Computed values

According to ωB97M-V/SMD//B3LYP-D4 with no outer waters, aqueous [CdBr(H2O)5]⁺ (distorted octahedral, singlet) has an IAO partial charge of Cd of 1.52 e, a net charge on the Br ligand from IAO population analysis of -0.79 e, an average IAO charge per water ligand of 0.05 e and a partial charge on the most positive H atom from intrinsic atomic orbital analysis of 0.430 e.